According to r²SCAN+rVV10, Ba5Sb2P [Pnma, No. 62] has a ⟨q_Bader⟩(Ba) of 1.14 e, a ⟨q_Bader⟩(Sb) of -1.90 e and a ⟨q_Bader⟩(P) of -1.92 e.

According to r2SCAN meta-GGA, MgTa2N3 [P63/mcm, No. 193] has a ⟨q_Bader⟩(Mg) of 1.73 e, a ⟨q_Bader⟩(Ta) of 1.96 e and a ⟨q_Bader⟩(N) of -1.89 e.

At the r2SCAN meta-GGA level, U4Tc7Ge6 [Im-3m] shows a ⟨q_Bader⟩(U) of 1.38 e, a ⟨q_Bader⟩(Tc) of -0.32 e and a ⟨q_Bader⟩(Ge) of -0.55 e.

At the r2SCAN meta-GGA level, Mg2Rh4AlSn [P4/mmm, No. 123] shows a ⟨q_Bader⟩(Mg) of 1.61 e, a ⟨q_Bader⟩(Rh) of -1.39 e, a ⟨q_Bader⟩(Al) of 1.83 e and a ⟨q_Bader⟩(Sn) of 0.52 e.

According to r2SCAN meta-GGA, KBi(NO3)Cl3 [P21/c, No. 14] has a ⟨q_Bader⟩(K) of 0.89 e, a ⟨q_Bader⟩(Bi) of 1.84 e, a ⟨q_Bader⟩(N) of 0.88 e, a ⟨q_Bader⟩(Cl) of -0.63 e and a ⟨q_Bader⟩(O) of -0.57 e.

At the r2SCAN meta-GGA level, Ni5Pd6Cu [Immm] shows a ⟨q_Bader⟩(Ni) of 0.28 e, a ⟨q_Bader⟩(Pd) of -0.27 e and a ⟨q_Bader⟩(Cu) of 0.23 e.

According to r²SCAN+U, Ti3V2O9 [C2/c, No. 15] has a ⟨q_Bader⟩(Ti) of 2.40 e, a ⟨q_Bader⟩(V) of 1.97 e and a ⟨q_Bader⟩(O) of -1.24 e.

According to r2SCAN meta-GGA, SrMgSn [P4/nmm, No. 129] has a ⟨q_Bader⟩(Sr) of 1.34 e, a ⟨q_Bader⟩(Mg) of 1.43 e and a ⟨q_Bader⟩(Sn) of -2.78 e.

At the r2SCAN meta-GGA level, Ba2Ag4Zn3In [P-4m2, No. 115] shows a ⟨q_Bader⟩(Ba) of 1.28 e, a ⟨q_Bader⟩(Ag) of -0.61 e, a ⟨q_Bader⟩(Zn) of -0.03 e and a ⟨q_Bader⟩(In) of -0.01 e.

According to r²SCAN+U, Co5SbO8 [C2/c, No. 15] has a ⟨q_Bader⟩(Co) of 1.45 e, a ⟨q_Bader⟩(Sb) of 3.02 e and a ⟨q_Bader⟩(O) of -1.28 e.

According to r2SCAN meta-GGA, KNaPtF6 [P312] has a ⟨q_Bader⟩(K) of 0.93 e, a ⟨q_Bader⟩(Na) of 0.91 e, a ⟨q_Bader⟩(Pt) of 2.02 e and a ⟨q_Bader⟩(F) of -0.64 e.

According to r2SCAN meta-GGA, MgAs4 [P41212, No. 92] has a ⟨q_Bader⟩(Mg) of 1.62 e and a ⟨q_Bader⟩(As) of -0.40 e.

At the r2SCAN meta-GGA level, Mg2Ni3In3 [P63/mcm, No. 193] shows a ⟨q_Bader⟩(Mg) of 1.55 e, a ⟨q_Bader⟩(Ni) of -1.11 e and a ⟨q_Bader⟩(In) of 0.08 e.

According to r²SCAN+U, Na2NiF4 [Pbca, No. 61] has a ⟨q_Bader⟩(Na) of 0.90 e, a ⟨q_Bader⟩(Ni) of 1.47 e and a ⟨q_Bader⟩(F) of -0.82 e.

According to r²SCAN+U, Pb2CdPuO6 [C2/m, No. 12] has a ⟨q_Bader⟩(Pb) of 1.38 e, a ⟨q_Bader⟩(Cd) of 1.34 e, a ⟨q_Bader⟩(Pu) of 2.65 e and a ⟨q_Bader⟩(O) of -1.12 e.

At the r²SCAN+rVV10 level, K2PtI6 [P4/mnc, No. 128] shows a ⟨q_Bader⟩(K) of 0.85 e, a ⟨q_Bader⟩(Pt) of 0.13 e and a ⟨q_Bader⟩(I) of -0.31 e.

According to r²SCAN+rVV10, C10H16N2S4 [P-1, No. 2] has a ⟨q_Bader⟩(C) of 0.16 e, a ⟨q_Bader⟩(H) of 0.04 e, a ⟨q_Bader⟩(N) of -1.25 e and a ⟨q_Bader⟩(S) of 0.08 e.

According to r2SCAN meta-GGA, La2ScGe2 [Immm, No. 71] has a ⟨q_Bader⟩(La) of 1.22 e, a ⟨q_Bader⟩(Sc) of 1.01 e and a ⟨q_Bader⟩(Ge) of -1.73 e.

According to r2SCAN meta-GGA, ZrGe2 [Cmcm, No. 63] has a ⟨q_Bader⟩(Zr) of 1.47 e and a ⟨q_Bader⟩(Ge) of -0.74 e.

At the r2SCAN meta-GGA level, Fe3IrSi4 [R3, No. 146] shows a ⟨q_Bader⟩(Fe) of -0.08 e, a ⟨q_Bader⟩(Ir) of -1.92 e and a ⟨q_Bader⟩(Si) of 0.54 e.

At the r2SCAN meta-GGA level, Li2NpPuS4 [P2/m, No. 10] shows a ⟨q_Bader⟩(Li) of 0.91 e, a ⟨q_Bader⟩(Np) of 1.87 e, a ⟨q_Bader⟩(Pu) of 1.78 e and a ⟨q_Bader⟩(S) of -1.37 e.

At the r2SCAN meta-GGA level, KTl4F5 [I4/m, No. 87] shows a ⟨q_Bader⟩(K) of 0.87 e, a ⟨q_Bader⟩(Tl) of 0.81 e and a ⟨q_Bader⟩(F) of -0.82 e.

According to r2SCAN meta-GGA, Mg2MnPd8 [C2/m, No. 12] has a ⟨q_Bader⟩(Mg) of 1.60 e, a ⟨q_Bader⟩(Mn) of 0.96 e and a ⟨q_Bader⟩(Pd) of -0.52 e.

At the r²SCAN+rVV10 level, RbPtPaTe3 [Cmcm] shows a ⟨q_Bader⟩(Rb) of 0.78 e, a ⟨q_Bader⟩(Pt) of -0.73 e, a ⟨q_Bader⟩(Pa) of 1.86 e and a ⟨q_Bader⟩(Te) of -0.64 e.

According to r2SCAN meta-GGA, Cu5In [P-62m, No. 189] has a ⟨q_Bader⟩(Cu) of -0.08 e and a ⟨q_Bader⟩(In) of 0.39 e.

At the r2SCAN meta-GGA level, Ti4ZnAlC2 [P-6m2, No. 187] shows a ⟨q_Bader⟩(Ti) of 1.47 e, a ⟨q_Bader⟩(Zn) of -0.89 e, a ⟨q_Bader⟩(Al) of -0.83 e and a ⟨q_Bader⟩(C) of -2.07 e.

At the r²SCAN+rVV10 level, Sn6SbTe3S2 [C2/m, No. 12] shows a ⟨q_Bader⟩(Sn) of 0.75 e, a ⟨q_Bader⟩(Sb) of -0.53 e, a ⟨q_Bader⟩(Te) of -0.66 e and a ⟨q_Bader⟩(S) of -1.01 e.

At the r2SCAN meta-GGA level, ordered Mg0.75Zn0.25Pd [I4/mmm, No. 139] shows a ⟨q_Bader⟩(Mg) of 1.59 e, a ⟨q_Bader⟩(Pd) of -1.27 e and a ⟨q_Bader⟩(Zn) of 0.30 e.

According to r2SCAN meta-GGA, Pb2In2Si2O9 [Pna21, No. 33] has a ⟨q_Bader⟩(Pb) of 1.42 e, a ⟨q_Bader⟩(In) of 2.00 e, a ⟨q_Bader⟩(Si) of 3.31 e and a ⟨q_Bader⟩(O) of -1.49 e.

According to r2SCAN meta-GGA, LaYPt2Si2 [P-3m1, No. 164] has a ⟨q_Bader⟩(La) of 1.63 e, a ⟨q_Bader⟩(Y) of 1.86 e, a ⟨q_Bader⟩(Pt) of -1.95 e and a ⟨q_Bader⟩(Si) of 0.20 e.

At the r2SCAN meta-GGA level, TiVAl2 [P4/mmm, No. 123] shows a ⟨q_Bader⟩(Ti) of 0.73 e, a ⟨q_Bader⟩(V) of 0.25 e and a ⟨q_Bader⟩(Al) of -0.49 e.

According to r2SCAN meta-GGA, Ni5RhSe8 [F-43m, No. 216] has a ⟨q_Bader⟩(Ni) of 0.47 e, a ⟨q_Bader⟩(Rh) of 0.14 e and a ⟨q_Bader⟩(Se) of -0.31 e.